First-principles data

According to LAK ΔSCF on r2SCAN geometries, an O atom (of a hydroxyl; neighbours Zn at 1.94 Å (which has 4 O), Zn at 2.03 Å (4 O), Zn at 2.26 Å (4 O); H at 0.983 Å; 0.98 Å from the defect) at interstitial H (charge +1; as a hydroxyl; nearest metals Zn at 2.2 Å, Zn at 2.4 Å, Zn at 2.4 Å, Zn at 2.7 Å and In at 2.7 Å) in amorphous indium-zinc oxide (1:5 In:Zn) (remark: a learned potential made the glass; includes a lasting rearrangement of the glass; without the cell's charged background, about 0.2 eV higher per unit of positive charge) has a core-level O 1s binding-energy shift (relative to its element's mean in the defect-free film) of 1.67 eV.
At the PBEsol ΔSCF on HSE06 geometries level, an O atom (bonded to 1 H at 0.96 Å and 3 Hf at 2.21 to 2.62 Å; bonded to the added H; 1.7 Å into the amorphous HfO2 from the interface) at an O vacancy with added H (charge +3; 0.9 Å into the amorphous HfO2 from the interface) in a stack of a-HfO$_2$ on a-SiO$_2$ (remark: atoms' shifts narrowly missed their lab check; one small model of the interface; includes a wider rearrangement of the stack; atoms move off their sites; the passivant doesn't stay bonded at the defect) shows a core-level O 1s binding-energy shift (relative to the mean line inside the amorphous HfO2 without the defect) of 1.89 eV, an initial-state part of the O 1s shift (relative to the mean line inside the amorphous HfO2 without the defect) of 1.07 eV and a final-state (screening) part of the O 1s shift (relative to the mean line inside the amorphous HfO2 without the defect) of 0.82 eV.
According to HSE06 ΔSCF on r2SCAN geometries, the $\mathrm{Hf_{La}}$–$\mathrm{Si_{La}}$ center in hexagonal La$_2$O$_3$ (P$\bar{3}$m1) (charge +2, atom: O with 1 Si at 1.68 Å, 1 Hf at 2.17 Å and 2 La at 2.55 Å, 1.7 Å from the defect) (remark: such values missed their lab check) has a core-level O 1s binding-energy shift (relative to the same site in the perfect crystal) of 1.73 eV and a core-level O 1s binding-energy shift (relative to the mean over O's sites in the perfect crystal) of 1.86 eV.
According to LAK ΔSCF on r2SCAN geometries, an O atom (neighbours Ga at 1.88 Å (which has 4 O), Zn at 1.99 Å (4 O), Zn at 2.00 Å (4 O), Zn at 2.08 Å (5 O)) in amorphous gallium-zinc oxide (1:5 Ga:Zn) (defect-free, quenched sample 5) (remark: not checked against measurements; a learned potential made the glass) has a core-level O 1s binding-energy shift (relative to its element's mean in the defect-free film) of 0.35 eV.